Calculated properties

Task: estimate the r2SCAN+rVV10 result for a 2D sheet of ordered W0.5Mo0.5SSe (biaxial in-plane strain ε = +1.6%).
Answer: energy relative to the unstrained cell 7.893 meV/atom and mean in-plane stress, positive in tension 2.530 N/m

Task: estimate the PBE+D3(BJ) result for SnReSSe3 in P3m1, No. 156 (-3% biaxial (0001) strain at constant perpendicular cell length).
Answer: mean distance to the nearest neighbour 2.577 Å, shortest distance from S to its first shell of neighbours 2.403 Å and longest distance from S to its first shell of neighbours 2.403 Å

Task: estimate the PET-OMat-S+D3(BJ) (machine-learned potential) result for a 2D sheet of GaSe (gallium selenide) (remark: without LO-TO splitting).
Answer: highest zone-center phonon 302 cm⁻¹

Task: estimate the DFT (PBEsol) result for monoclinic KO3Cl.
Answer: lowest optical phonon at the zone centre (negative if imaginary) 52.62 cm⁻¹, mean electronic relative permittivity 2.313 and long-wavelength refractive index (mean over directions) 1.521
Experimentally, it has a refractive index of 1.409 (monoclinic, at 589 nm, lower of two listed indices).

Task: estimate the r2SCAN meta-GGA result for Zr2Al in I4/mcm, No. 140 (+1% biaxial (001) strain at constant perpendicular cell length).
Answer: mean distance to the nearest neighbour 2.868 Å, shortest distance from Zr to its first shell of neighbours 2.946 Å and longest distance from Zr to its first shell of neighbours 2.956 Å

Task: estimate the rev-vdW-DF2 result for AuAlH4 in Cmmm.
Answer: density 5.712 g/cm³, mean distance to the nearest neighbour 1.632 Å, lattice constant a 5.407 Å, lattice constant b 7.325 Å, lattice constant c 3.347 Å and mean distance from the Al site to its 2 nearest neighbours 1.601 Å

Q: What does PET-OMat-S (machine-learned potential) give for GaInAsN in Pmm2?
A: The shear modulus (Hill average) is 30.96 GPa and the Young's modulus (Hill average) is 82.28 GPa.

Q: What does DFT (PBEsol) give for Hf2TiO6 in P-3m1, No. 164?
A: The electron effective mass is 1.85 electron masses.

Q: What does r2SCAN meta-GGA give for Sr2ZrRuO6 in I4/m, No. 87 (remark: doubtful: it includes the strain energy of another functional's geometry)?
A: The formation energy is -2.87 eV per atom.

Q: What does DFT (PBE) give for TiIrAl in P3m1, No. 156?
A: The bulk modulus is 162 GPa.

Task: estimate the r2SCAN meta-GGA result for W3Si in P42/nbc, No. 133.
Answer: volume 14.9 Å³ per atom

Task: estimate the MACE-MPA-0 (machine-learned potential) result for ordered Cd0.5Zn0.5S0.75Se0.25 in P3m1, No. 156 (ε_[0001] = +1.5%, uniaxial).
Answer: volume 24.3 Å³ per atom